Relaxed structures from a DFT study of interstitial Li at the perfect basal screw dislocation in AlN (P63mc)

They can include metastable forms and reference structures, such as a clean host or a free molecule. Learned potentials proposed many of the starting structures, and made any amorphous part.

The defect in the dipole's cell (Al288LiN288, net moment 1 μB), relaxed in r2SCAN:
577
Lattice="16.2484 -14.9327 1.5532 16.1962 14.9327 -1.5536 0 0 12.4276" pbc="T T T"
N 22.73 7.232 -0.713
Al 10.13 7.764 -0.588
Al 20.929 7.787 -0.493
N 20.936 9.678 -0.468
N 20.976 4.695 -0.365
Al 11.943 5.285 -0.375
N 11.927 7.181 -0.431
N 17.329 7.179 -0.365
Al 15.534 7.767 -0.355
N 15.534 9.663 -0.362
Al 11.93 10.242 -0.448
Al 17.329 10.252 -0.36
N 15.542 4.691 -0.265
Al 17.336 5.282 -0.275
N 17.324 12.148 -0.297
Al 15.53 12.736 -0.273
N 11.924 2.196 -0.147
N 17.312 2.196 -0.072
Al 15.529 2.792 -0.104
Al 20.912 2.771 -0.023
N 15.55 -0.295 0.143
Al 17.339 0.296 0.141
Al 29.067 2.789 0.133
Al 23.93 3.037 0.058
Al 11.955 0.295 0.17
N 3.775 2.198 0.175
N 25.555 2.155 0.184
N 17.345 -2.791 0.314
Al 15.556 -2.192 0.282
N 20.888 -0.367 0.266
N 22.526 2.031 0.338
N 11.966 -2.783 0.358
Al 20.923 -2.238 0.433
N 10.196 -0.301 0.355
Al 22.653 0.221 0.437
Al 10.176 -2.186 0.497
Al 7.443 2.789 0.517
Al 25.514 5.348 0.533
N 10.174 -5.236 0.6
N 7.441 4.685 0.586
Al 22.756 -4.673 0.655
N 22.742 -2.766 0.651
N 23.739 4.745 0.79
Al 23.654 7.766 0.836
N 26.38 -5.268 0.942
Al 6.538 -4.67 0.911
N 6.523 -2.771 0.947
N 9.214 7.172 0.95
Al 9.225 5.273 0.961
Al 26.386 -2.204 1.058
N 20.029 7.176 1.078
Al 12.837 7.764 1.129
N 12.838 9.657 1.112
Al 20.028 10.249 1.107
N 28.177 -2.797 1.193
Al 4.732 -2.201 1.162
N 26.397 -0.318 1.199
N 9.176 2.191 1.246
N 12.847 4.691 1.206
Al 20.037 5.278 1.19
N 14.631 7.178 1.199
Al 18.233 7.764 1.179
N 18.233 9.661 1.184
Al 14.632 10.247 1.192
Al 6.48 0.324 1.294
N 18.235 4.694 1.287
Al 14.639 5.282 1.271
N 14.63 12.143 1.265
Al 18.227 12.735 1.264
N 4.719 -0.304 1.363
N 31.776 -0.299 1.417
Al 1.119 0.297 1.446
Al 28.167 0.288 1.374
Al 12.835 2.796 1.392
N 14.618 2.199 1.464
N 19.917 2.166 1.509
Al 18.182 2.789 1.48
N 14.657 -12.74 1.642
Al 18.244 -12.139 1.684
N 12.867 -0.295 1.74
N 18.212 -0.317 1.727
Al 14.646 0.298 1.678
N 28.152 2.19 1.671
N 18.258 -10.24 1.83
Al 14.67 -9.653 1.828
N 14.656 -2.787 1.849
Al 19.998 0.277 1.775
Al 4.683 2.805 1.771
Al 26.364 2.792 1.816
N 12.877 -10.245 1.872
Al 20.049 -9.644 1.927
N 14.661 -7.758 1.904
Al 18.25 -7.173 1.933
N 18.246 -5.284 1.933
Al 14.661 -4.68 1.917
Al 12.867 -2.189 1.887
Al 18.237 -2.209 1.87
Al 9.22 0.278 1.9
N 6.436 2.175 1.934
N 20.048 -7.751 2.025
Al 12.871 -7.16 1.966
N 12.867 -5.269 1.988
Al 20.042 -4.709 2.018
N 20.02 -2.829 1.977
Li 23.676 1.804 2.018
N 26.383 4.685 2.046
N 9.272 -7.71 2.122
N 9.237 -2.77 2.093
N 23.69 -0.287 2.119
Al 6.506 5.268 2.129
N 23.671 -5.27 2.231
Al 9.252 -4.668 2.175
Al 23.663 -2.191 2.232
Al 23.667 -7.173 2.25
N 7.459 -5.263 2.439
N 22.744 7.118 2.4
Al 25.465 -4.685 2.483
Al 7.454 -2.186 2.49
Al 22.754 5.18 2.457
Al 10.131 7.759 2.519
N 25.454 -2.784 2.575
N 10.156 4.686 2.562
Al 20.95 7.742 2.611
N 20.947 9.648 2.636
N 3.822 -2.787 2.717
N 7.499 -0.292 2.703
N 20.947 4.66 2.735
Al 11.943 5.284 2.732
N 11.929 7.179 2.677
N 17.327 7.179 2.741
N 15.535 9.661 2.744
Al 11.933 10.237 2.66
Al 17.33 10.248 2.746
Al 29.084 -2.203 2.771
Al 25.462 0.222 2.79
Al 10.151 2.8 2.788
N 15.534 4.692 2.842
Al 17.329 5.284 2.83
Al 15.533 7.766 2.751
N 17.325 12.145 2.809
Al 15.533 12.733 2.832
N 29.088 -0.306 2.91
N 2.026 -0.299 2.973
Al 3.808 0.307 2.964
Al 30.872 0.289 2.987
N 11.924 2.196 2.961
N 17.276 2.192 3.049
Al 20.849 2.743 3.025
Al 15.507 2.793 3.009
N 17.345 -12.738 3.212
Al 15.558 -12.146 3.213
Al 29.067 2.787 3.234
N 15.535 -0.3 3.255
Al 11.955 0.294 3.277
Al 17.32 0.293 3.251
N 22.437 1.988 3.284
N 3.776 2.197 3.281
N 25.363 2.152 3.326
N 15.566 -10.249 3.366
Al 17.357 -9.653 3.391
N 17.338 -2.797 3.429
Al 15.55 -2.195 3.391
N 20.862 -0.394 3.379
N 20.958 -10.23 3.48
Al 11.979 -9.651 3.458
N 11.963 -7.753 3.523
N 17.352 -7.761 3.477
Al 15.56 -7.167 3.461
N 15.556 -5.275 3.472
Al 11.965 -4.679 3.549
Al 17.35 -4.688 3.48
N 11.962 -2.789 3.465
Al 20.913 -2.254 3.542
N 10.195 -0.302 3.46
Al 20.958 -7.173 3.6
N 20.959 -5.278 3.593
Al 10.175 -2.187 3.603
Al 22.623 0.208 3.603
Al 7.444 2.79 3.625
Al 10.173 -7.15 3.679
N 10.169 -5.258 3.713
N 7.441 4.685 3.693
Al 25.447 5.266 3.655
N 22.753 -7.766 3.777
Al 22.752 -4.685 3.765
N 22.732 -2.785 3.764
Al 23.646 7.747 3.93
N 26.383 -5.275 4.05
Al 6.538 -4.673 4.016
N 23.673 4.652 4.046
N 6.523 -2.775 4.054
Al 9.226 5.272 4.069
N 9.215 7.171 4.058
Al 26.394 -2.218 4.173
N 20.028 7.17 4.184
Al 12.837 7.764 4.238
N 12.839 9.656 4.221
Al 20.03 10.244 4.206
N 28.184 -2.804 4.3
Al 4.732 -2.2 4.268
N 26.42 -0.33 4.32
Al 23.607 2.751 4.345
N 12.845 4.691 4.314
Al 20.029 5.271 4.287
N 14.631 7.179 4.307
Al 18.233 7.762 4.283
N 18.234 9.659 4.29
Al 14.634 10.246 4.298
Al 6.48 0.325 4.4
N 9.177 2.192 4.353
N 18.226 4.695 4.393
Al 14.637 5.283 4.38
N 14.634 12.142 4.371
Al 18.228 12.733 4.369
N 4.72 -0.304 4.469
N 31.782 -0.301 4.52
Al 28.183 0.28 4.481
Al 12.83 2.796 4.503
Al 1.123 0.295 4.551
N 14.611 2.199 4.581
N 19.903 2.178 4.615
Al 18.167 2.792 4.584
N 14.657 -12.743 4.747
Al 18.246 -12.139 4.789
N 12.863 -0.297 4.848
N 18.207 -0.314 4.837
Al 14.641 0.297 4.789
N 28.151 2.184 4.765
N 18.26 -10.241 4.936
Al 14.671 -9.653 4.934
Al 19.985 0.291 4.87
Al 4.684 2.805 4.878
Al 26.373 2.789 4.875
N 12.881 -10.25 4.981
Al 20.05 -9.645 5.034
N 14.66 -7.758 5.012
Al 18.252 -7.17 5.041
N 18.249 -5.279 5.043
Al 14.659 -4.681 5.025
N 14.653 -2.788 4.959
Al 12.864 -2.191 4.994
Al 18.236 -2.205 4.98
Al 9.221 0.279 5.006
N 6.436 2.175 5.041
N 20.048 -7.753 5.135
Al 12.869 -7.162 5.07
N 12.867 -5.271 5.094
Al 20.044 -4.699 5.135
N 20.023 -2.813 5.105
N 26.392 4.679 5.15
N 9.249 -7.763 5.234
N 9.236 -2.772 5.199
N 23.709 -0.332 5.197
Al 6.506 5.268 5.237
N 23.673 -5.273 5.34
Al 9.248 -4.671 5.278
Al 23.671 -2.216 5.339
Al 23.668 -7.175 5.359
N 7.457 -5.277 5.538
N 22.731 7.174 5.518
Al 25.469 -4.694 5.592
Al 7.454 -2.184 5.595
Al 22.724 5.278 5.593
Al 10.132 7.759 5.628
N 25.461 -2.799 5.683
N 10.156 4.685 5.67
Al 20.934 7.763 5.719
N 20.941 9.662 5.744
N 3.823 -2.791 5.819
N 7.5 -0.292 5.808
Al 11.944 5.284 5.841
N 11.93 7.179 5.785
N 17.327 7.181 5.849
Al 11.933 10.241 5.767
Al 29.091 -2.204 5.877
Al 25.438 0.264 5.858
Al 10.15 2.8 5.897
N 20.938 4.695 5.85
Al 17.328 5.286 5.938
Al 15.533 7.767 5.859
N 15.534 9.662 5.852
Al 17.329 10.25 5.851
N 17.325 12.146 5.916
Al 15.533 12.735 5.94
N 29.103 -0.307 6.013
N 22.622 2.149 6.021
N 15.535 4.692 5.951
N 2.027 -0.3 6.08
Al 3.808 0.308 6.071
Al 30.883 0.291 6.09
N 11.923 2.197 6.072
Al 15.511 2.794 6.121
Al 20.881 2.784 6.074
N 17.285 2.196 6.165
N 17.35 -12.74 6.316
Al 15.566 -12.144 6.314
Al 29.085 2.796 6.322
N 15.539 -0.297 6.364
Al 11.954 0.296 6.385
Al 17.323 0.298 6.361
N 3.777 2.197 6.388
N 25.402 2.203 6.413
N 15.571 -10.247 6.47
Al 17.361 -9.65 6.497
N 17.34 -2.789 6.54
Al 15.551 -2.192 6.499
N 20.929 -0.313 6.472
N 20.959 -10.231 6.587
Al 11.977 -9.644 6.556
N 17.354 -7.757 6.585
N 11.96 -7.748 6.627
Al 15.562 -7.164 6.566
N 15.558 -5.271 6.579
Al 17.352 -4.681 6.588
N 11.961 -2.789 6.572
Al 20.944 -2.207 6.647
N 10.195 -0.3 6.566
Al 22.695 0.317 6.606
Al 20.959 -7.171 6.709
N 20.963 -5.276 6.702
Al 11.963 -4.678 6.652
Al 10.175 -2.184 6.708
Al 7.443 2.79 6.733
Al 25.464 5.305 6.744
Al 10.165 -7.154 6.769
N 10.166 -5.259 6.811
N 7.441 4.685 6.801
N 22.753 -7.766 6.886
Al 22.755 -4.682 6.874
N 22.739 -2.785 6.874
Al 23.652 7.797 7.032
Al 6.536 -4.67 7.116
N 23.686 4.71 7.132
N 26.386 -5.277 7.16
N 6.522 -2.772 7.156
Al 9.226 5.272 7.177
N 9.215 7.17 7.166
Al 26.397 -2.2 7.266
Al 23.702 2.816 7.259
N 20.021 7.187 7.294
Al 12.837 7.766 7.345
N 12.838 9.66 7.328
Al 20.025 10.256 7.313
N 28.184 -2.797 7.405
Al 4.732 -2.2 7.372
N 26.427 -0.306 7.388
N 12.848 4.691 7.423
Al 20.018 5.291 7.398
N 14.632 7.18 7.416
Al 18.226 7.77 7.392
N 18.23 9.665 7.397
Al 14.633 10.249 7.406
Al 6.48 0.326 7.507
N 9.175 2.192 7.461
N 18.231 4.695 7.5
Al 14.641 5.283 7.489
N 14.631 12.145 7.479
Al 18.226 12.737 7.477
N 4.72 -0.304 7.576
N 31.782 -0.299 7.629
Al 28.195 0.287 7.574
Al 12.835 2.797 7.613
Al 1.123 0.297 7.658
N 14.619 2.2 7.692
N 19.987 2.203 7.691
Al 18.211 2.793 7.68
N 14.668 -12.741 7.845
Al 18.247 -12.138 7.895
N 18.241 -0.297 7.937
Al 14.644 0.3 7.898
N 28.195 2.191 7.854
Al 26.45 2.831 7.933
N 18.261 -10.241 8.042
Al 14.677 -9.648 8.036
N 12.865 -0.295 7.955
Al 20.025 0.311 7.977
Al 4.683 2.805 7.986
N 12.888 -10.241 8.077
Al 20.05 -9.644 8.141
N 14.663 -7.753 8.116
Al 18.256 -7.163 8.147
N 18.257 -5.27 8.149
Al 14.662 -4.676 8.13
N 14.655 -2.783 8.066
Al 12.865 -2.189 8.1
Al 18.248 -2.194 8.083
Al 9.22 0.278 8.114
N 6.434 2.176 8.148
N 20.049 -7.753 8.241
Al 12.873 -7.154 8.171
N 12.868 -5.264 8.197
Al 20.052 -4.68 8.237
N 20.04 -2.785 8.201
N 26.412 4.716 8.235
N 9.251 -7.733 8.338
N 9.24 -2.761 8.302
N 23.727 -0.284 8.27
Al 6.506 5.269 8.344
N 23.678 -5.271 8.446
Al 9.254 -4.657 8.378
Al 23.675 -2.182 8.431
Al 23.67 -7.172 8.466
N 7.463 -5.243 8.642
Al 22.714 5.359 8.646
N 22.723 7.238 8.603
Al 25.47 -4.681 8.695
Al 7.454 -2.183 8.7
Al 10.131 7.764 8.734
N 25.463 -2.779 8.78
N 10.157 4.685 8.777
Al 20.924 7.789 8.825
N 3.821 -2.782 8.925
N 7.5 -0.291 8.915
Al 25.473 0.287 8.926
Al 11.943 5.285 8.948
N 11.928 7.181 8.891
N 20.934 9.682 8.853
Al 11.93 10.246 8.873
Al 29.087 -2.2 8.984
N 22.67 2.192 8.988
Al 10.151 2.8 9.004
N 20.95 4.727 8.953
Al 17.337 5.283 9.049
N 17.329 7.18 8.958
Al 15.534 7.768 8.967
N 15.534 9.663 8.959
Al 17.328 10.254 8.96
N 17.323 12.15 9.024
Al 15.529 12.737 9.048
N 29.096 -0.301 9.12
N 15.544 4.691 9.059
N 2.025 -0.297 9.188
Al 3.807 0.308 9.178
Al 30.879 0.293 9.198
N 11.923 2.197 9.177
Al 15.536 2.792 9.225
Al 20.923 2.823 9.183
N 17.326 2.201 9.266
N 17.35 -12.738 9.422
Al 15.567 -12.142 9.42
N 25.517 2.215 9.432
Al 29.091 2.798 9.433
N 15.553 -0.292 9.467
Al 11.955 0.296 9.492
Al 17.341 0.302 9.464
N 3.775 2.198 9.495
N 15.571 -10.244 9.575
Al 17.361 -9.649 9.602
N 17.346 -2.783 9.64
Al 15.556 -2.189 9.603
N 20.962 -0.288 9.577
N 20.958 -10.23 9.694
Al 11.999 -9.626 9.654
N 17.355 -7.755 9.689
N 11.97 -7.734 9.73
Al 15.563 -7.161 9.672
N 15.56 -5.268 9.684
Al 17.354 -4.678 9.693
N 11.965 -2.782 9.679
N 10.196 -0.298 9.675
Al 22.731 0.359 9.699
Al 20.961 -7.169 9.812
N 20.967 -5.274 9.801
Al 11.97 -4.67 9.759
Al 10.177 -2.182 9.815
Al 20.956 -2.191 9.752
Al 7.443 2.79 9.839
Al 25.513 5.377 9.831
Al 10.18 -7.125 9.866
N 10.172 -5.238 9.912
N 7.441 4.685 9.907
N 22.754 -7.765 9.992
Al 22.758 -4.674 9.975
N 22.748 -2.773 9.968
Al 23.903 3.009 9.987
N 23.712 4.865 10.129
Al 23.658 7.799 10.137
Al 6.535 -4.662 10.226
N 26.383 -5.27 10.264
N 6.522 -2.765 10.265
Al 9.225 5.273 10.283
N 9.214 7.173 10.271
Al 26.389 -2.188 10.37
N 20.026 7.189 10.404
N 12.837 9.661 10.433
Al 20.023 10.262 10.424
N 28.178 -2.79 10.512
Al 4.73 -2.197 10.48
N 26.408 -0.291 10.496
N 12.849 4.692 10.528
Al 20.034 5.291 10.517
N 14.631 7.179 10.522
Al 12.836 7.767 10.451
Al 18.229 7.77 10.5
N 18.231 9.667 10.504
Al 14.631 10.25 10.513
Al 6.48 0.325 10.615
N 9.175 2.191 10.568
N 18.247 4.692 10.611
Al 14.641 5.282 10.594
N 14.628 12.146 10.586
Al 18.224 12.739 10.585
N 4.718 -0.301 10.683
N 31.776 -0.297 10.739
Al 28.185 0.29 10.684
Al 12.838 2.796 10.715
Al 1.119 0.298 10.767
N 14.623 2.2 10.789
N 20.051 2.204 10.813
Al 18.247 2.789 10.795
N 14.672 -12.74 10.954
Al 18.244 -12.138 11.003
N 18.248 -0.295 11.039
Al 14.649 0.3 11.001
N 28.195 2.193 10.965
N 18.259 -10.24 11.15
Al 14.679 -9.648 11.145
N 12.869 -0.293 11.061
Al 20.039 0.301 11.091
Al 4.682 2.805 11.092
Al 26.441 2.807 11.063
N 12.888 -10.238 11.183
Al 20.049 -9.644 11.247
N 14.664 -7.753 11.222
Al 14.663 -4.676 11.237
N 14.658 -2.783 11.17
Al 12.868 -2.186 11.207
Al 18.252 -2.196 11.187
Al 9.22 0.278 11.222
N 20.049 -7.752 11.346
Al 12.875 -7.152 11.281
Al 18.254 -7.167 11.253
N 12.869 -5.262 11.306
N 18.254 -5.275 11.253
Al 20.05 -4.691 11.334
N 20.038 -2.803 11.288
N 6.434 2.176 11.255
N 26.398 4.706 11.338
N 9.276 -7.684 11.439
N 9.24 -2.761 11.41
N 23.692 -0.267 11.392
Al 6.506 5.269 11.449
Al 9.256 -4.657 11.488
Al 23.666 -2.178 11.532
Al 23.668 -7.169 11.572
N 23.674 -5.265 11.552
Al 22.73 5.362 11.745
N 7.463 -5.239 11.752
Al 25.466 -4.676 11.8
Al 7.454 -2.184 11.81
N 25.455 -2.772 11.885
N 10.156 4.686 11.883
N 3.82 -2.778 12.035
N 7.499 -0.291 12.024
Al 29.082 -2.198 12.093
Al 25.451 0.27 12.058
Al 10.151 2.8 12.109
N 29.083 -0.3 12.233
N 2.023 -0.296 12.295
Al 3.807 0.307 12.285
Al 30.869 0.293 12.309
N 17.346 -12.737 12.532
Al 15.56 -12.144 12.534
N 15.567 -10.247 12.686
Al 17.358 -9.652 12.711
N 20.957 -10.23 12.801
Al 11.996 -9.637 12.767
N 17.353 -7.759 12.795
N 11.969 -7.742 12.84
Al 15.561 -7.165 12.781
N 15.558 -5.272 12.791
Al 17.353 -4.684 12.798
Al 20.96 -7.171 12.918
N 20.965 -5.274 12.906
Al 11.971 -4.669 12.869
Al 10.185 -7.119 12.987
N 22.753 -7.765 13.097
